{"formula": "hexagonal Co2Ni3Th", "sg": "P6/mmm, No. 191", "xc": "r2SCAN", "largest atomic magnetic moment [Bohr magnetons]": 1.66, "volume magnetization μ0M [T]": 0.00, "abs((N_↑ − N_↓)/(N_↑ + N_↓)) at EF [%]": 0.0, "energy of the lowest non-ferromagnetic order relative to the ferromagnetic state [meV per magnetic atom]": -5}
{"formula": "triclinic Ni9O10", "sg": "P-1, No. 2", "xc": "r2SCAN+U", "largest atomic magnetic moment [Bohr magnetons]": 1.67, "abs((N_↑ − N_↓)/(N_↑ + N_↓)) at EF [%]": 100, "energy of the lowest non-ferromagnetic order relative to the ferromagnetic state [meV per magnetic atom]": -44}
{"formula": "tetragonal C2IrU2", "sg": "I4/mmm, No. 139", "xc": "r2SCAN", "largest atomic magnetic moment [Bohr magnetons]": 1.15, "volume magnetization μ0M [T]": 0.40, "abs((N_↑ − N_↓)/(N_↑ + N_↓)) at EF [%]": 64, "energy of the lowest non-ferromagnetic order relative to the ferromagnetic state [meV per magnetic atom]": 25}
{"formula": "shandite-type Co3In2S2", "xc": "r2SCAN", "largest atomic magnetic moment [Bohr magnetons]": 0.96, "volume magnetization μ0M [T]": 0.00, "abs((N_↑ − N_↓)/(N_↑ + N_↓)) at EF [%]": 0.0, "energy of the lowest non-ferromagnetic order relative to the ferromagnetic state [meV per magnetic atom]": -8}
{"formula": "cubic Cr4FeLiS8", "sg": "F-43m, No. 216", "xc": "r2SCAN", "largest atomic magnetic moment [Bohr magnetons]": 3.53, "volume magnetization μ0M [T]": 0.33, "energy of the lowest non-ferromagnetic order relative to the ferromagnetic state [meV per magnetic atom]": -105.9}
{"formula": "CsCoFeO4", "sg": "I-4", "xc": "r2SCAN+U+rVV10", "largest atomic magnetic moment [Bohr magnetons]": 3.50, "volume magnetization μ0M [T]": 0.00, "energy of the lowest non-ferromagnetic order relative to the ferromagnetic state [meV per magnetic atom]": -613}
{"formula": "LiO3", "sg": "Imm2", "xc": "r2SCAN+rVV10", "largest atomic magnetic moment [Bohr magnetons]": 0.27, "volume magnetization μ0M [T]": 0.00}
{"formula": "orthorhombic O7PuW2", "sg": "Cmc21, No. 36", "xc": "r2SCAN", "remark": "the magnetic order is undecided", "largest atomic magnetic moment [Bohr magnetons]": 4.48, "volume magnetization μ0M [T]": 0.00, "abs((N_↑ − N_↓)/(N_↑ + N_↓)) at EF [%]": 0.0, "energy of the lowest non-ferromagnetic order relative to the ferromagnetic state [meV per magnetic atom]": -3}
{"formula": "tetragonal H2Ti2Zn", "sg": "I4/mmm, No. 139", "xc": "r2SCAN+D3", "largest atomic magnetic moment [Bohr magnetons]": 0.09, "volume magnetization μ0M [T]": 0.07, "abs((N_↑ − N_↓)/(N_↑ + N_↓)) at EF [%]": 1, "energy of the lowest non-ferromagnetic order relative to the ferromagnetic state [meV per magnetic atom]": 1}
{"formula": "triclinic Fe3Na5O8", "sg": "P-1, No. 2", "xc": "r2SCAN+U", "largest atomic magnetic moment [Bohr magnetons]": 3.98, "volume magnetization μ0M [T]": 0.00, "energy of the lowest non-ferromagnetic order relative to the ferromagnetic state [meV per magnetic atom]": -26}
{"formula": "Ba4Fe4O11", "sg": "Cm", "xc": "r2SCAN", "largest atomic magnetic moment [Bohr magnetons]": 3.66, "volume magnetization μ0M [T]": 0.00, "energy of the lowest non-ferromagnetic order relative to the ferromagnetic state [meV per magnetic atom]": -200}
{"formula": "monoclinic CdFeO5V", "sg": "C2/c, No. 15", "xc": "r2SCAN+U", "largest atomic magnetic moment [Bohr magnetons]": 3.96, "volume magnetization μ0M [T]": 0.00, "energy of the lowest non-ferromagnetic order relative to the ferromagnetic state [meV per magnetic atom]": -98}